1. RuTi₂ (space group I4/mmm): r2SCAN electronic density of states near the Fermi level (within about 0.4 eV) 0.969 states/eV per atom, maximum phonon frequency at Γ (simulation cell) 341.4 cm⁻¹
2. InAl₃P₂Sb₂ (space group Cm), +2% biaxial strain in the (001) plane: PBEsol frequency of the lowest Γ-point optical mode (negative values denote imaginary frequencies) 52.74 cm⁻¹
3. YZr₃ (space group Pmm2): r2SCAN (remark: doubtful: the average over energy may be far from the value at the Fermi level itself, and can even change the other way) electronic density of states near the Fermi level (within about 0.2 eV) 0.834 states/eV per atom, average Fermi velocity 2.736 10⁵ m/s
4. C11b Cr₂Al (space group I4/mmm), +1.6% biaxial strain in the (110) plane: r2SCAN out-of-plane strain normal to (110) -0.967 %
5. Mg₃CdZn₄Te₈ (space group P3m1): r2SCAN hole eff. mass (directional harmonic avg.) 0.398 m_0
6. Al4TeSe2S (space group Pm): HSE06+D3(BJ) frequency of the lowest Γ-point optical mode (negative values denote imaginary frequencies) 61.09 cm⁻¹
7. Ga₂Al₄P₃As₃ (space group P4̄m2): SOGGA average electron effective mass 0.29 m_0
8. CdHg₅S₄Te₂ (space group P3m1): TASK computed energy band gap 0.00 eV
9. NbCoPdSi₂ (space group I4̄m2): TM net magnetization 0.09 Bohr magnetons per atom
10. SrRu₂O₆ (space group P3̄1m): PBEsol formation energy -1.55 eV per atom
11. Heusler FeCo₂Ge (space group Fm3̄m), +1.6% uniaxial strain along [111], other dimensions held: LAK electronic density of states near the Fermi level (within about 0.2 eV) 0.148 states/eV per atom, spin polarisation near the Fermi level 98.88 %, max. atomic spin moment m_s 3.139 μB
12. KBC (space group P6̄m2): r2SCAN frequency of the lowest Γ-point optical mode (negative values denote imaginary frequencies) 169.7 cm⁻¹
13. NaLi₂LaSb₂ (space group P3̄m1): PBEsol C33 69.70 GPa, C44 35.96 GPa, Poisson's ratio (Voigt–Reuss–Hill average) 0.183, longitudinal wave velocity of the polycrystalline aggregate 4.193 km/s, isotropic aggregate V_S 2.612 km/s, Θ_D (elastic) 297.7 K
14. MoZn3Ga3 (space group R-3m): PET-MAD-S 1.6 (machine-learned potential) formation energy -0.12 eV per atom
15. LaYCu₂ (space group P4/mmm): PET-OMat-S (machine-learned potential) formation energy -0.19 eV per atom
16. Pb₄CdSTe₄ (space group R3m): HSE06 frequency of the lowest Γ-point optical mode (negative values denote imaginary frequencies) 21.46 cm⁻¹